Simulation summary

Task: estimate the HSE06 (relaxed in HSE06) result for a substitutional fluorine impurity (F_O) in amorphous In-Ga-Zn-O of composition In:Ga:Zn = 4:1:1 (O site originally coordinated by two Ga (1.85, 1.87 Å) and one In (2.13 Å), Fermi level at the CBM, referenced to ½F₂ and ½O₂) (remark: a learned potential made the glass; not checked against measurements; one site in one model; includes a lasting rearrangement of the glass).
Answer: E_form, charge state -1 2.49 eV

Task: estimate the rev-vdW-DF2 result for the H adatom on acetylacetonate-covered Ru(0001) (1.9 ligands nm⁻²) (1.59 nm² cell, acac: acetylacetonate) (remark: this method missed its lab check on clean surfaces).
Answer: formation energy referenced to gas-phase H₂ -0.58 eV

Q: What does RPBE//rev-vdW-DF2 give for SiH adsorbed at the Ni-terminated (100) face of δ-Ni₂Si, with axes b < a < c (remark: the same calculation in rev-vdW-DF2 missed its lab check)?
A: The formation energy relative to SiH₄(g) and H₂(g) is -0.64 eV.

Q: What does HSE06 (relaxed in HSE06) give for one added water molecule (whole or as two hydroxyls) in amorphous In-Ga oxide (In:Ga = 3:1) (at a site beside a void where it rests at charge 0 as two hydroxyls, with O bonded to Ga at 2.17 Å, In at 2.21 Å, In at 2.29 Å, and O bonded to In at 2.16 Å, In at 2.19 Å, In at 2.35 Å, Fermi level at the conduction band minimum, against water vapour) (remark: a learned potential made the glass; not checked against measurements, and a related check on crystals missed; without dispersion; one site in one model)?
A: The E_form, charge state 0 is -1.47 eV.

Q: What does r2SCAN give for one absorbed water molecule (undissociated or split into a hydroxyl pair) in an amorphous oxide with cation ratio In:Ga:Zn = 1:2:1 (at a site beside a void where it rests at charge 0 as two hydroxyls, with O bonded to Ga at 1.88 Å, In at 2.18 Å, and O bonded to Ga at 1.90 Å, In at 2.33 Å, Fermi level at the conduction band minimum, against water vapour) (remark: a learned potential made the glass; not checked against measurements, and a related check on crystals missed; without dispersion; one site in one model)?
A: The E_form, charge state 0 is -1.27 eV.

Q: What does r2SCAN+rVV10//rev-vdW-DF2 give for atomic Si adsorbed on Si-terminated Mo5Si3(110) (remark: the same calculation in rev-vdW-DF2 missed its lab check)?
A: The formation energy relative to SiH₄(g) and H₂(g) is 0.06 eV.

Task: estimate the r2SCAN+rVV10//rev-vdW-DF2 result for the Mo₂N(001) slab (β phase, Mo/N termination) with (CH₃)₃CNH adsorbed (remark: the same calculation in rev-vdW-DF2 missed its lab check).
Answer: ΔEf (vs. CH₄(g), NH₃(g), H₂(g)) 1.40 eV

Task: estimate the RPBE//rev-vdW-DF2 result for Co(CH₂CHCH₂)(CO)₂(ads) on (Co,Si)-terminated CoSi(100) with CO(ads) already present at 3.8 nm⁻² (slab area 1.56 × 10⁻¹⁴ cm² per cell) (remark: the same calculation in rev-vdW-DF2 missed its lab check on clean surfaces; an adsorbed state may be short-lived).
Answer: E_f (vs. Co(s), CH₄(g), H₂O(g), H₂(g)) 6.42 eV

Q: What does r2SCAN+rVV10//rev-vdW-DF2 give for SiOCH₃* on Si-terminated TaSi₂(10-12) (remark: the same calculation in rev-vdW-DF2 missed its lab check)?
A: The formation energy relative to CH₄(g), H₂O(g), SiH₄(g) and H₂(g) is -0.32 eV.

Q: What does optB88-vdW//rev-vdW-DF2 give for adsorbed AlF₂ on Ir(111) (remark: the same calculation in rev-vdW-DF2 missed its lab check)?
A: The formation energy with Al(s), HF(g) and H₂(g) as reference states is -4.43 eV.

Task: estimate the rev-vdW-DF2 result for adsorbed CH₃C(CH)NH₂ on Rh(111) (remark: this method missed its lab check).
Answer: ΔEf (vs. CH₄(g), NH₃(g), H₂(g)) 1.63 eV

Q: What does r2SCAN+rVV10//rev-vdW-DF2 give for Al(N(CH3)2)3I adsorbed on Al-terminated θ-CuAl2(001) (remark: the same calculation in rev-vdW-DF2 missed its lab check)?
A: The formation energy referenced to solid Al and gas-phase CH₄, NH₃, HI and H₂ is 0.89 eV.

Q: What does DD-PBE0 give for F_O in amorphous In-Ga oxide (In:Ga = 1:5) (site: O, original coordination: 3 Ga (1.85, 1.85, 1.89 Å), Fermi level: CBM, reference states: ½F₂ and ½O₂) (remark: a learned potential made the glass; not checked against measurements; one site in one model; the ion has left its site, so it's more like an interstitial near a neutral vacancy)?
A: The E_form, charge state -1 is 0.39 eV.

Task: estimate the HISS result for N_O in amorphous Ga-Zn oxide (Ga:Zn = 5:1) (site: O, original coordination: 3 Ga (1.85, 1.85, 1.89 Å), Fermi level: CBM, reference states: ½N₂ and ½O₂) (remark: a learned potential made the glass; not checked against measurements, and a related check on crystals missed; a single hole may be bound too weakly; one site in one model).
Answer: E_form, charge state 0 4.83 eV

Q: What does optB88-vdW//rev-vdW-DF2 give for CH₃CH(CH₃)NC(CH₂)NCH(CH₃)CH₃* on Si-terminated NiSi₂(111) (remark: the same calculation in rev-vdW-DF2 missed its lab check)?
A: The ΔEf (vs. CH₄(g), NH₃(g), H₂(g)) is 5.53 eV.

Task: estimate the rev-vdW-DF2 result for SiF2I adsorbed on Ni/Si-terminated NiSi(111) (remark: this method missed its lab check).
Answer: formation energy relative to HF(g), SiH₄(g), HI(g) and H₂(g) -4.35 eV

Q: What does rev-vdW-DF2 give for adsorbed CCCC on the Si-terminated (011) facet of IrSi (axes chosen so that b < a < c) (remark: this method missed its lab check)?
A: The formation energy relative to CH₄(g) and H₂(g) is 8.26 eV.

Task: estimate the r2SCAN+rVV10//rev-vdW-DF2 result for CH3O adsorbed on Mo(110) precovered with 2.3 (Cp) per nm² (1.75 nm² cell) (remark: the same calculation in rev-vdW-DF2 missed its lab check on clean surfaces).
Answer: ΔEf (vs. CH₄(g), H₂O(g), H₂(g)) -0.39 eV

Task: estimate the r2SCAN result for interstitial oxygen in amorphous indium gallium zinc oxide (In:Ga:Zn = 2:1:2) (site hosting a peroxide anion at net defect charge 0, cation–O distances 1.95 Å (Zn) and 2.14 Å (In) for one atom, 2.17 and 2.34 Å (both In) for the other, electron chemical potential at the CBM, ½O₂ reference state) (remark: a learned potential made the glass; not checked against measurements, and a related check on crystals missed; a single hole may be bound too weakly; one site in one model).
Answer: E_form, charge state -1 0.62 eV

Task: estimate the HISS result for interstitial H₂ in low-density a-InGaZnO₄ (5.53 g/cm³) (mean over positions adjacent to cavities, electron chemical potential at the CBM, measured from H₂ gas) (remark: a learned potential made the glass; not checked against measurements).
Answer: formation energy E_f of the intact H₂ molecule with charge 0 0.01 eV

Task: estimate the optB88-vdW//rev-vdW-DF2 result for Mo((CH3)3CN)(N(CH3)2) adsorbed on Si-terminated hexagonal MoSi2(10-11) (remark: the same calculation in rev-vdW-DF2 missed its lab check).
Answer: E_f (vs. Mo(s), CH₄(g), NH₃(g), H₂(g)) 3.36 eV

Task: estimate the RPBE//rev-vdW-DF2 result for Al(CH3CH(CH2)CH3)Cp adsorbed on Al/Ni-terminated NiAl(110) (remark: the same calculation in rev-vdW-DF2 missed its lab check).
Answer: formation energy with Al(s), CH₄(g) and H₂(g) as reference states 9.55 eV

Task: estimate the DD-PBE0 result for the self-trapped-hole peroxide state (q = +2) in a-In-Ga-Zn-O with In:Ga:Zn = 1:4:1 (on atoms at most a few Å from an O site at the VB maximum, starting bond distances to Ga/Ga/In = 1.82/1.91/2.10 Å, EC − EF = 0, ref. perfect film) (remark: a learned potential made the glass; not checked against measurements, and a related check on crystals missed; one site in one model; includes a lasting rearrangement of the glass).
Answer: E_form, charge state +2 4.87 eV

Q: What does HSE06 give for amorphous gallium zinc oxide (Ga:Zn = 2:1 in atomic ratio) with interstitial hydrogen (mean over 5 sites with 2 Ga around the site, Fermi level at the conduction band minimum, against ½H2) (remark: a learned potential made the glass; not checked against measurements)?
A: The q = -1 formation energy (hydride-only data for q = -1) is 0.53 eV.

Task: estimate the HISS result for interstitial oxygen in amorphous indium gallium zinc oxide (In:Ga:Zn = 2:3:1) (peroxo site (q = 0 geometry), O(1)–In 2.10/2.13 Å, O(2)–Ga 1.91 Å, O(2)–In 2.33 Å, EF = E_CBM, vs. ½O₂) (remark: a learned potential made the glass; not checked against measurements, and a related check on crystals missed; a single hole may be bound too weakly; one site in one model; a lower form of another sort isn't counted).
Answer: E_form, charge state -1 0.23 eV

Task: estimate the HISS result for a Ga vacancy near the interface of Al2O3 on GaN(0001) (1.6 Å into the GaN from interface 2, the N face, (000-1), of GaN against Al2O3, at a site bonded to 4 N, Fermi level at the VBM of GaN, against α-Ga) (remark: one site in one model; a hybrid's energy for a metal is a doubtful reference; not checked against measurements).
Answer: E_form(q = 0) 7.49 eV, E_form(q = -1) 9.26 eV and E_form(q = -2) 11.70 eV

Task: estimate the r2SCAN+rVV10//rev-vdW-DF2 result for surface-bound SiH₂F on silicon-terminated C54-TiSi₂(111) (remark: the same calculation in rev-vdW-DF2 missed its lab check).
Answer: ΔEf (vs. HF(g), SiH₄(g), H₂(g)) -1.63 eV

Q: What does HSE06 (relaxed in HSE06) give for a substitutional fluorine impurity (F_O) in amorphous In-Ga-Zn-O of composition In:Ga:Zn = 3:1:2 (at an O site with original Zn–O bonds of 1.96 and 2.05 Å and In–O bonds of 2.11 and 2.31 Å, EF at the CBM, referenced to ½F₂ and ½O₂) (remark: a learned potential made the glass; not checked against measurements; one site in one model)?
A: The E_form, charge state +1 is -1.40 eV and the E_form, charge state -1 is 0.40 eV.

Q: What does HISS give for F on O's site in amorphous In-Zn oxide (In:Zn = 2:1) (mean over sites, Fermi level at the conduction band minimum, against ½F2 and ½O2) (remark: a learned potential made the glass; not checked against measurements; only 8 of 16 sites gave a value; the sites that gave a value needn't be typical; some sites trap no further electrons; some of its traps are shallow in r2SCAN, and may ionise in a larger cell)?
A: The E_form, charge state -1 is 0.48 eV.

Task: estimate the r2SCAN+rVV10//rev-vdW-DF2 result for SiH3 adsorbed on Si-terminated TiSi(210) (axes b < c < a) (remark: the same calculation in rev-vdW-DF2 missed its lab check).
Answer: formation energy relative to SiH₄(g) and H₂(g) -1.01 eV

Q: What does RPBE//rev-vdW-DF2 give for adsorbed CHCH₂OH on Co(0001) (remark: the same calculation in rev-vdW-DF2 missed its lab check)?
A: The ΔEf (vs. CH₄(g), H₂O(g), H₂(g)) is 3.30 eV.

Task: estimate the rev-vdW-DF2 result for Ta((CH3)3CN)(N(CH3)2)3(NH3) adsorbed on N-terminated ε-TaN(10-11) (remark: this method missed its lab check).
Answer: E_f (vs. Ta(s), CH₄(g), NH₃(g), H₂(g)) 3.67 eV